compound; symmetry; case; method; remark; result
cubic Y2O3; Ia-3; Co_Y, Y site in a shell of 6 O, mean radius 2.28 Å, charge states +3 and +2 with net moments of 5 μB and 6 μB respectively; HISS; "the same atoms are lower as another defect; may be a broken-symmetry spin state; the spin is unsure; a lower electronic state was found; the host also self-traps holes; such values missed their lab check"; vertical absorption energy for exciting a valence band electron to the defect at charge +3 2.25 eV
monoclinic HfO2; P21/c; Ca on Hf's site next to Nb on Hf's site, charge -1, atom: Ca with 7 O at 2.20 to 2.39 Å, part of the defect; r2SCAN ΔSCF; such values missed their lab check, which had only other elements; "ΔE_B(Ca 2p) relative to Ca_Hf (q = -2) 0.37 eV; Ca 2p initial-state CLS vs. Ca_Hf (q = -2) 0.38 eV; core-hole screening contribution to the Ca 2p binding-energy shift with respect to substitutional Ca_Hf with charge -2 -0.01 eV"
α-cristobalite SiO2(101) with 4.9 single silanols per nm²; -; "reaction O-Ru(C5H5)* + H2O → O-Ru(OH)* + CpH (co-reactant's ligand exchange; following O-H* + RuCp2 → O-Ru(C5H5)* + CpH; the grafted Ru is bonded to one O and one OH of the surface), 1.63 nm² cell"; RPBE//r2SCAN+rVV10; "not checked against measurements; the product has a lower form"; "energy of the separated products relative to the separated reactants 2.32 eV; product-complex energy relative to the separated reactants (products adsorbed, not yet desorbed) 0.34 eV; energy required to desorb the gaseous product 1.98 eV"
InP; F-43m; substitutional Si on the P site at the In core of the Lomer edge dislocation, Burgers vector 1/2⟨110⟩, line along ⟨110⟩, glide plane (001), core structure: 5/7 ring, one defect per 16.7 Å of line; HSE06 on r2SCAN geometries; "not checked against measurements; includes the potential of a charged line, which depends on the cell; the crystal between the cell's cores is strongly sheared"; ε(+1/-1) − E_VBM,bulk at the core 0.77 eV
Mo; Im-3m; palladium as a solute on the (110) face, on unreconstructed stepped (5 4 -1) with 11.5 Å terraces and step edges parallel to [1-11], one Pd every 8.1 Å along the step direction; DFT-PBEsol; the same calculation in r2SCAN+rVV10 missed its lab check; "step-edge binding energy E_b (most favourable terrace site to most favourable step site, positive for attraction to the step) 0.30 eV; change in step energy per unit length on moving Pd from the terrace to the step -37 meV/Å; log₁₀(θ_step/θ_terrace) for the most favorable step and terrace sites in the dilute Boltzmann limit at 25 °C 5.1; log₁₀(θ_step/θ_terrace) for the most favorable step and terrace sites in the dilute Boltzmann limit at 200 °C 3.2; log₁₀(θ_step/θ_terrace) for the most favorable step and terrace sites in the dilute Boltzmann limit at 400 °C 2.3"
amorphous In-Ga-Zn oxide (In:Ga:Zn = 2:3:1); -; "Ga atom (bonded to 4 O; 3.65 Å from the defect) at an O vacancy (charge +2; the missing O was bonded to 2 Ga and 1 Zn; nearest metals Zn at 2.2 Å, In at 2.5 Å, Ga at 2.7 Å, Ga at 3.0 Å and Zn at 3.2 Å)"; DFT-r2SCAN; "such values missed their lab check; a learned potential made the glass"; "⁷¹Ga NMR quadrupolar coupling parameter C_Q 5.4 MHz; quadrupole asymmetry parameter η 0.77"
NH3-aided breaking of the Si-Si bond by H2O under aqueous conditions in silicon modeled as the cluster SiH2(OH)-SiH3; -; 3 additional explicit water molecules, 1 M etchant, associative mechanism; ωB97M-V/SMD//B3LYP-D4; this method missed its lab check; "relative Gibbs energy of the pre-reactive complex (25 °C, separated reactants as zero) 21.8 kJ mol⁻¹; Gibbs free energy of the first transition state (Si-O bond formation and H transfer) relative to the separated reactants at 25 °C 49.0 kJ mol⁻¹; Gibbs free energy of the first intermediate (adduct) relative to the separated reactants at 25 °C 43.1 kJ mol⁻¹; Gibbs free energy of TS2 (Si–Si bond cleavage) relative to the separated reactants at 25 °C 53.4 kJ mol⁻¹; ΔG of the second intermediate vs. separated reactants (bond broken, new group bound to the center, 25 °C) 27.8 kJ mol⁻¹; free energy of the third activated complex (H transfer) relative to the sum of the individual reactant free energies at 25 °C 31.5 kJ mol⁻¹"
wurtzite AlN; P63mc; C on N's site next to Ti on Al's site, charge -1, spin 1/2, about Cs symmetry, nucleus: Ti with 1 C at 1.93 Å and 3 N at 2.02 to 2.10 Å, part of the defect and with the most spin; DD-PBE0 on HSE06 geometries; "not checked against measurements; the sign means little, as η is near 1"; ⁴⁷Ti QCC -32.0 MHz
MgO; Fm-3m; Ga_Mg-H_i associate, charge 0, C3v symmetry, local vibrational mode: the highest of 2, mainly a stretch of Ga-H; RPBE at r2SCAN's lattice; -; harmonic wavenumber ν̃ 2211 cm^-1
interstitial C near the a-Al2O3/a-InGa3Zn2O8 interface; -; 0.8 Å into the amorphous InGa3Zn2O8 from interface 2, bonded to 1 Ga + 2 O at charge +2, bonded to 1 Ga + 1 In + 1 O at charge 0; HISS; "one site in one model; includes a wider rearrangement of the stack; the same calculation in HSE06 missed its lab check"; disproportionation energy U_eff for 2 D^q → D^(q+1) + D^(q−1), q = +1 -1.16 eV
CO2(ads) → CO(ads) + O(ads) on tetragonal MoSi2(112) (Si termination, O precoverage 12.1 nm⁻²); -; slab cell with a surface area of 1.24 nm²; RPBE//rev-vdW-DF2; "the surface itself rearranges; the layer rearranges into a higher form than its reference, and a lower one may exist; the layer has a lower arrangement that the search missed; the barrier may be too high, as the path starts above the reactants' lowest state; may include a further rebuilding of the surface; the reactant is unbound in this method, so this means little"; reaction barrier measured from the adsorbed reactant 0.87 eV
SiO2/4H-SiC(11-20) interface; -; "Si atom (bonded to 3 O at 1.61 to 1.63 Å and 1 Si at 2.49 Å; 1.4 Å from the defect's centre; 4.6 Å into the amorphous SiO2 from the interface) at an O vacancy (charge 0; 3.9 Å into the amorphous SiO2 from the interface) in a stack"; HSE06 ΔSCF; "atoms' shifts narrowly missed their lab check; one small model of the interface; the frozen core made Si's shifts 12% too large in test molecules"; ΔBE (Si 2p, same atom, with defect minus without) -0.53 eV